Computed values

* Bi2Ni2ZrMg(110) surface in I-42d, no. 122, 4.4 Å film: PBEsol surface energy 1.18 J/m²
* famatinite Cu3SbS4 in I-42m, In substituting for Sb, 1 in 4: r²SCAN substitution energy -1.36 eV
* Cs2CaCd2O4 in C2/m, N substituting for O (6-fold site), 1 in 12: LDA net spin moment of the cell 1 μB, largest spin moment on one atom 0.547 μB
* ZnIrY in P31m, no. 157, neutral native Y interstitial, 27-atom cell: r²SCAN+SOC (remark: doubtful: a label or description may not fit the structure that was computed) density of states within about 0.4 eV of the Fermi level 0.506 states/eV per atom
* germanium nitride, (0001)-cut slab, about 8 Å thick, with As for the outermost N: PBEsol mean distance to the nearest neighbour 1.847 Å, height between the outermost atoms 8.946 Å, distance from a replaced site to the nearest atom of the rest of the film 2.461 Å
* BiAsSe in Pnma, (110) surface, 3.5 Å film: r²SCAN electron affinity 4.63 eV
* PdTiZr(110) surface in P4/mmm, no. 123, 9.0 Å film: PBEsol density of states within about 0.2 eV of the Fermi level 1.204 states/eV per atom
* SnSi2 in P2/m, no. 10, substitutional As on the Si site (site 2 of 4), 1 in 16: r²SCAN lattice constant a 7.217 Å, lattice constant b 4.126 Å, lattice constant c 10.05 Å, mean distance from the doped site to its 4 nearest neighbours 2.588 Å, change in volume per atom 1.186 %
* tantalum digermanide in Fmmm, no. 69: LAK density of states within about 0.4 eV of the Fermi level 0.251 states/eV per atom
* HfGeTe(100) surface in P4/nmm, no. 129, 5.8 Å film: HSE06 calculated band gap 0.00 eV
* MnCrV2 in P4/mmm, no. 123: r²SCAN+SOC density of states within about 0.4 eV of the Fermi level 0.610 states/eV per atom
* MgSc2GeO6 in R3: SCAN0 calculated widest gap near the Fermi level 7.413 eV, calculated gap between filled and empty levels 7.413 eV
* AuYO(100) surface in P4/nmm, no. 129, 9.5 Å film: HISS+SOC calculated band gap 0.26 eV
* Ru6NbTa2Ti3 in I4/mmm, no. 139, neutral Nb antisite on the Ta site, 24-atom cell: r²SCAN mean outward shift of the defect site's first shell of neighbours 0.011 Å, largest shift of a host atom 0.013 Å
* Ga7AlP2Sb6 in Cm, Ge substituting for Ga (site 4 of 7), 1 in 21: r²SCAN+D3(BJ)-ATM (remark: doubtful: the moment doesn't fit the electron count, so bands are partly filled on this k-mesh) net spin moment of the cell 0.814 μB, largest spin moment on one atom 0.105 μB
* In2RhLa(001) surface in Cmcm, no. 63, 15.8 Å film: HSE06 density of states within about 0.2 eV of the Fermi level 0.429 states/eV per atom
* CdHg3S2Te2 in Amm2, neutral S-on-Te antisite (next to 4 Hg), 32-atom cell: TASK calculated gap between filled and empty levels 0.153 eV
* SnRh4Sc5 in P4/mmm, no. 123, neutral Rh antisite on the Sc site (site 3 of 3), 40-atom cell: PBEsol density of states within about 0.4 eV of the Fermi level 0.475 states/eV per atom
* RuMo2TiN4 in P-3m1, no. 164, substitutional C on the N site (next to 3 Mo and 3 Ti), 1 in 16: r²SCAN lattice constant a 2.871 Å, lattice constant c 11.10 Å, mean distance from the doped site to its 6 nearest neighbours 2.161 Å, change in volume per atom 0.390 %
* L21 Ni2MgSb(110) surface, 4.3 Å film: r²SCAN+rVV10 (remark: doubtful) density of states within about 0.2 eV of the Fermi level 0.635 states/eV per atom
* ordered Ba0.5Sr0.5Cl2 in R-3m, no. 166, substitutional I on the Cl site (10-fold site), 1 in 16: r²SCAN lattice constant a 5.153 Å, mean distance from the doped site to its 10 nearest neighbours 3.511 Å, change in volume per atom 3.406 %
* Sn3AuNa2 in P6_3/mmc, no. 194, neutral Sn antisite on the Au site, 24-atom cell: mBEEF calculated gap between filled and empty levels 0.000 eV
* Ni6Ru2Si3Ge in Pm, no. 6: PET-OMat-S (machine-learned potential) bulk modulus 201 GPa
* α-tin, substitutional Nb, 3.12% Nb: PBEsol density of states within about 0.4 eV of the Fermi level 0.263 states/eV per atom
* Mo11V in Immm, no. 71: HSEsol density of states within about 0.4 eV of the Fermi level 0.432 states/eV per atom
* GaNbF6(001) surface in Fm-3m, no. 225, 4.5 Å film: LDA electron affinity 4.56 eV
* Pt8Y2P in Cm, no. 8, neutral vacant Pt site (site 2 of 5), 33-atom cell: optB88-vdW density of states within about 0.4 eV of the Fermi level 0.478 states/eV per atom
* Mo3WS4Te4 in P-6m2, no. 187, substitutional Bi on the S site (next to 3 Mo), 1 in 16: r²SCAN (remark: doubtful) net spin moment of the cell 0.217 μB, largest spin moment on one atom 0.045 μB
* HgAg2GeS3Se(010) surface in Cm, no. 8, 15.9 Å film: HSE06 ionization energy 6.64 eV
* Ni2HfSi2 in I4/mmm, no. 139, substitutional Na on the Hf site, 1 in 5: r²SCAN substitution energy 2.62 eV
* Nb5Ba2O9 in P4/mmm, no. 123: vdW-DF-cx density of states within about 0.4 eV of the Fermi level 0.214 states/eV per atom
* Ga2Ca2O5 in Ima2, no. 46, substitutional C on the O site (4-fold site), 1 in 20: SevenNet-0 (machine-learned potential) substitution energy 7.51 eV